First-principles data

Calculations on a surface Co atom (bonded to 9 Co, and to S of the adsorbate; 0.1 Å above the adsorbate-free surface's top heavy atom; one of 2 alike) beside intact adsorbed PhSH on bare Co(0001) surface (coverage 1.19 per nm²) with PBEsol ΔSCF on r2SCAN+rVV10 geometries (remark: its lab check passed, but had no case like this; at best metastable, as a reacted form is lower; about the mean of a spin-split line) yield a core-level Co 2p3/2 binding-energy shift (relative to the substrate's own line) of -0.13 eV.